Computed values

- LaSnTe3 (space group P21/c): DFT (PBEsol) net magnetic moment μ 0.0 μB per atom
- Lu3Pd (space group Pnma, No. 62): r2SCAN meta-GGA net magnetic moment μ 0.1 μB per atom
- TiO2 (space group Pmmn): HSE06+D3 ΔEf -3.1 eV per atom; vs lab value: TiO2 (phase not stated): formation enthalpy -944.7 kJ/mol, or -3.264 eV/atom (298 K)
- YHfRh2 (space group Cmcm, No. 63): r2SCAN+rVV10 ΔEf -0.9 eV per atom